Calculated properties

We ran r2SCAN on Cu2Ba3O4F2 (space group I4/mmm) and found that its net magnetic moment μ is 0.00 μB/atom.

When YFe2SiP (space group I4mm) is calculated with r2SCAN, the unscreened plasma frequency is 2.33 eV, the RMS Fermi velocity is 2.41 ×10⁵ m/s, the ρλ is 24.4 ×10⁻¹⁶ Ω m², the minimum plasma energy ħω_p is 1.96 eV, the ωp,max is 2.93 eV and the product of resistivity and electron mean free path along the most favourable axis is 17.0 ×10⁻¹⁶ Ω m².

We ran r²SCAN+U on Mn3Sr2O8 (space group C2/m) and found that its pressure coefficient of the band gap dE_g/dP is 21.5 meV/GPa, its calculated bandgap volume deformation potential αV is -2.87 eV, its calculated direct band gap deformation potential ∂Eg,dir/∂ln V is -2.89 eV, its logarithmic derivative of the magnetic moment with respect to volume is 0.42 and its inverse volume compressibility is 133 GPa.

When AlCaRbTe3 (space group Cmcm) is calculated with r²SCAN + SOC, the energy separation of the spin-split valence bands is 0.00 meV, the spin-splitting parameter α of the valence band is 0.00 eV Å, the conduction-band spin splitting is 0.00 meV and the linear spin-splitting coefficient of the conduction band is 0.00 eV Å.

We ran r²SCAN+rVV10 on AuCs4IBr2 (space group P2/m) and found that its me* (DOS) is 1.1 m_e, its effective DOS Nc (T = 300 K) is 2.9e+19 cm^-3, its energy separation to the next conduction band is 0.36 eV, its mh* is 5.7 m_e, its density of states effective mass of holes is 5.1 m_e and its Nv at 300 K is 2.9e+20 cm^-3.

We ran r2SCAN on AlCuPdHf (space group P-6m2) and found that its ε1 at 633 nm is 5.0 and its imaginary part of the dielectric function at 633 nm is 14.

When C12H16Cl4N2Pd (space group C2/m) is calculated with r²SCAN+rVV10 shifted to the HSE06 gap, the refractive index extrapolated to infinite wavelength is 1.76, the high-frequency dielectric constant ε∞ is 3.10, the 589 nm refractive index is 1.80, the double refraction at long wavelengths is 0.301, the Δn(589 nm) is 0.333 and the Abbe no. is 26.

We ran r²SCAN shifted to the HSE06 gap on Ag7TaS6 (space group Pc) and found that its refractive index extrapolated to infinite wavelength is 2.74, its high-frequency dielectric constant ε∞ is 7.48, its 589 nm refractive index is 3.12, its double refraction at long wavelengths is 0.089, its Δn(589 nm) is 0.158 and its direct absorption onset at α = 1 μm⁻¹ is 1.93 eV.

We ran r²SCAN+U on RhCuAgO4 (space group Imma) and found that its minimum Cu–O interatomic distance is 1.94 Å, its minimum Rh–O interatomic distance is 1.97 Å and its minimum Ag–O interatomic distance is 2.18 Å.

We ran r2SCAN on Zr7Mg5 (space group Cm) and found that its per-atom electron population of the occupied Zr(4d) states is 3.3 and its occupied Zr 4d band center relative to the Fermi level is -1.33 eV.

When CoSb2O3Br2 (space group P-1) is calculated with r²SCAN+U+rVV10, the Bader partial charge averaged over Co sites is 1.35 e, the Bader partial charge averaged over Sb sites is 1.88 e, the Bader partial charge averaged over O sites is -1.29 e and the Bader partial charge averaged over Br sites is -0.61 e.

We ran r²SCAN+rVV10 on C10H12MnN2O6 (space group C2/c) and found that its stiffness matrix element C46 is 0.6 GPa.

When Ti8MnCu3 (space group P4/mmm) is calculated with r2SCAN, the Ti 3d projected DOS at the Fermi level (states/eV per Ti atom) is 0.57, the Mn 3d projected DOS at the Fermi level (states/eV per Mn atom) is 0.64 and the Cu 3d projected DOS at the Fermi level (states/eV per Cu atom) is 0.066.

We ran r2SCAN on OsCuF6 (space group R-3) and found that its E_hull is 9 meV/atom, its cohesive energy is 4.03 eV/atom, its density is 6.01 g cm⁻³ and its energy of formation including the spin-orbit interaction is -1.879 eV/atom.

When LiMn2(PO4)2·2H2O (space group P1) is calculated with HSE06, the maximum magnitude of the atomic-sphere moment μ(Mn) is 4.25 μ_B.

We ran r2SCAN on GaCuSrSi2 (space group I-4m2) and found that its volume is 18.4 Å3/atom.